Calculated properties

Compound; Symmetry; Method; Formation enthalpy [eV/atom]
monoclinic K2LaBiS4; P2/m, monoclinic; LDA; -1.47